Simulation summary

- Nb3CrC3 (space group R3m): r2SCAN N(E) within ~0.2 eV of E_F 0.274 states/eV per atom
- TiPt3 (space group Pmmn): PBEsol enthalpy of formation -0.83 eV per atom